In the lab, HfB (phase not stated) shows a formation enthalpy of -47 kcal/mol (298 K). Calculations on rock salt HfB in Fm-3m, no. 225 with DFT-PBE yield a formation energy of -0.42 eV/atom.

Calculations on CrBO3 in R-3c with hybrid DFT (HSE06) yield a formation energy of -2.45 eV/atom.

With hybrid DFT (HSE06), we obtain for Nb3Sr2RbO10 in P4/mmm, no. 123 a formation energy of -2.89 eV/atom.

Experimentally, SbBr3 (P212121) has a formation enthalpy of -260 kJ/mol (298 K). Calculations on alpha-SbBr3 with r2SCAN+rVV10 yield a formation energy of -0.66 eV/atom.

Calculations on La3Ta2P2N4 in I4/mmm with DFT (r2SCAN) yield a formation energy of -1.55 eV/atom.

Calculations on ReCl4 in Cmmm, no. 65 with r2SCAN+rVV10 yield a formation energy of -0.88 eV/atom.

Calculations on Mg7Ni3O9 in P2/m with DFT (r2SCAN) yield a formation energy of -2.38 eV/atom.

With r2SCAN+U, we obtain for Cs7Co2O10 in Cm, no. 8 a formation energy of -1.26 eV/atom.